DFT results

We ran r2SCAN on HSE06 geometries on a potassium-for-zinc substitution in B4 zinc monoxide (charge 0, spin 1/2, about Cs symmetry, nucleus: Zn with 4 O at 1.94 to 2.07 Å, 2.07 Å from the atom with the most spin) and found that its eQV_zz/h (⁶⁷Zn) is 19.4 MHz and its N↑ − N↓ in the atom's Voronoi cell is 0.010 electrons.